At the r2SCAN level, Pd2Cl5F3 [Cm] (-1.2% biaxial strain in the (001) plane) shows a lattice constant a of 9.467 Å, a lattice constant b of 7.630 Å, a lattice constant c of 7.043 Å, a density of 3.891 g/cm³, a mean distance to the nearest neighbour of 2.111 Å and a shortest distance from Pd to its first shell of neighbours of 1.868 Å.
At the r2SCAN level, As1 Na1 Sr1 [F$\bar{4}$3m] shows a lattice constant a of 7.199 Å, a density of 3.303 g/cm³ and a mean distance to the nearest neighbour of 3.117 Å.